Simulation summary

surface reaction MoO₂Br₂_ad → MoO₂Br_ad + Br_ad on Si-terminated MoSi₂(112) (tetragonal phase) in the presence of 12.1 coadsorbed O per nm², in-plane cell area 1.24 nm² / harmonic transition-state theory on r2SCAN+rVV10//rev-vdW-DF2 (remark: the same calculation in rev-vdW-DF2 missed its lab check on clean surfaces' barriers; the surface itself rearranges; the layer rearranges into a higher form than its reference, and a lower one may exist; the layer has a lower arrangement that the search missed; may include a further rebuilding of the surface) / log10(k_rev/s⁻¹) at 300 °C, per site at unit coverages: -7.5
the reaction SiBrI* → SiI* + Br* on Si/Ti-terminated C54-TiSi2(131) (axes a < b < c) / harmonic transition-state theory on RPBE//rev-vdW-DF2 (remark: further bonds break past the saddle) / log10(k_rev/s⁻¹) at 300 °C, per site at unit coverages: 6.6
H₂* + Cl* → HCl* + H* on Al/Rh-terminated RhAl(110) with a Cl precoverage of 6.9 per nm², in-plane cell area 1.01 nm² / harmonic transition-state theory on r2SCAN+rVV10//rev-vdW-DF2 (remark: the same calculation in rev-vdW-DF2 missed its lab check on clean surfaces' barriers; an adsorbed state may be short-lived) / log10(k_rev/s⁻¹) at 300 °C, per site at unit coverages: 7.4
Si₂H₆* → SiH₃SiH₂* + H* on Ru(0001) precovered with 5.9 Cl/nm², in-plane cell area 1.02 nm² / harmonic transition-state theory on r2SCAN+rVV10//rev-vdW-DF2 (remark: the same calculation in rev-vdW-DF2 missed its lab check on clean surfaces' barriers; an adsorbate has partly split) / log10(k_rev/s⁻¹) at 300 °C, per site at unit coverages: 6.8
Ir(PF₃)* → Ir* + PF₃* (IrSi(011), b < a < c, Si-terminated, precovered with 16.5 Si nm⁻²), in-plane cell area 1.57 nm² / harmonic transition-state theory on r2SCAN+rVV10//rev-vdW-DF2 (remark: the same calculation in rev-vdW-DF2 missed its lab check on clean surfaces' barriers; the surface itself rearranges; only an estimate, as no saddle converged) / log10(k_rev/s⁻¹) at 300 °C, per site at unit coverages: 9.2
the reaction SiI3CH3* → CH3* + SiI3* on Si-terminated Mo5Si3(110) / harmonic transition-state theory on RPBE//rev-vdW-DF2 (remark: only an estimate, as no saddle converged) / log10(k_rev/s⁻¹) at 300 °C, per site at unit coverages: 3.4 / log10 γ at 300 °C, γ = reaction probability per gas-surface collision: -16.1
the reaction Si3H8* → SiH3SiH2* + SiH3* on Ni/Si-terminated NiSi(111) precovered with 1.9 acac per nm², 1.54 nm² cell, acac: acetylacetonate / harmonic transition-state theory on rev-vdW-DF2 (remark: this method missed its lab check on clean surfaces' barriers; the surface itself rearranges; only an estimate, as no saddle converged) / log10(k_rev/s⁻¹) at 300 °C, per site at unit coverages: -5.2 / log10 of the reactive uptake coefficient at 300 °C, excluding site blocking by the layer: -8.7
reaction MoHCp2* → MoCp2* + H* on Si-terminated Mo3Si(110) / harmonic transition-state theory on RPBE//rev-vdW-DF2 (remark: an adsorbate's ring lies on the surface, and has nearly left its metal) / log10(k_rev/s⁻¹) at 300 °C, per site at unit coverages: 13.1
the reaction Cu(P(CH3)3)(Cp)* → Cu(Cp)* + P(CH3)3* on Al/Cu-terminated θ-CuAl2(101) / harmonic transition-state theory on optB88-vdW//rev-vdW-DF2 (remark: the same calculation in rev-vdW-DF2 missed its lab check on barriers) / log10(k_rev/s⁻¹) at 300 °C, per site at unit coverages: 3.1 / log10 γ at 300 °C, γ = reaction probability per gas-surface collision: 0.0
reaction NO* → N* + O* on Sc/Si-terminated ScSi(010) (axes c < a < b) / harmonic transition-state theory on optB88-vdW//rev-vdW-DF2 (remark: the same calculation in rev-vdW-DF2 missed its lab check on barriers) / log10(k_rev/s⁻¹) at 300 °C, per site at unit coverages: -8.5
elementary step Al(C₂H₅)₂(ads) + ZrF₄(ads) → Al(C₂H₅)₂F(ads) + ZrF₃(ads) on Al-terminated D0_23 ZrAl₃(110) / harmonic transition-state theory on RPBE//rev-vdW-DF2 (remark: a reactant or product has no intact minimum) / log10(k_rev/s⁻¹) at 300 °C, per site at unit coverages: 9.0
reaction Al(EtCp)Cl* → AlCl* + (EtCp)* on Al-terminated NiAl(100) / harmonic transition-state theory on RPBE//rev-vdW-DF2 (remark: the barrier may be far too high, as the path may not begin at the reactant's lowest pose; no saddle, as the path falls straight to the products) / log10(k_rev/s⁻¹) at 300 °C, per site at unit coverages: -0.2
the reaction Si3H8* → SiH3SiHSiH3* + H* on Si-terminated NbSi2(10-12) precovered with 5.2 I per nm², 1.53 nm² cell / harmonic transition-state theory on r2SCAN+rVV10//rev-vdW-DF2 (remark: the same calculation in rev-vdW-DF2 missed its lab check on clean surfaces' barriers; the surface itself rearranges; the layer rearranges into a higher form than its reference, and a lower one may exist) / log10(k_rev/s⁻¹) at 300 °C, per site at unit coverages: 5.7
Si₂H₆* → 2 SiH₃* reaction on silicon-terminated CoSi₂(111) carrying a 6.3 nm⁻² CH₂CHCH₂ precoverage, in-plane cell area 1.12 nm² / harmonic transition-state theory on optB88-vdW//rev-vdW-DF2 (remark: the same calculation in rev-vdW-DF2 missed its lab check on clean surfaces' barriers; the surface itself rearranges; the layer rearranges into a higher form than its reference, and a lower one may exist; the search may have missed a lower arrangement of the layer; no saddle, and the path may rise further) / log10(k_rev/s⁻¹) at 300 °C, per site at unit coverages: 0.3
F-transfer step from adsorbed BH₂F to the Pt(111) surface, BH₂F* → BH₂* + F* / harmonic transition-state theory on r2SCAN+rVV10//rev-vdW-DF2 (remark: the same calculation in rev-vdW-DF2 missed its lab check on barriers; only an estimate, as no saddle converged; a reactant or product has no intact minimum) / log10(k_rev/s⁻¹) at 300 °C, per site at unit coverages: 11.9
reaction Ni(Cp)* → Ni(cyclo[CCHCHCHCH])* + H* on Ni-terminated δ-Ni2Si(100) (axes b < a < c) / harmonic transition-state theory on optB88-vdW//rev-vdW-DF2 (remark: the same calculation in rev-vdW-DF2 missed its lab check on barriers; an adsorbate's ring lies on the surface, and has nearly left its metal) / log10(k_rev/s⁻¹) at 300 °C, per site at unit coverages: 10.9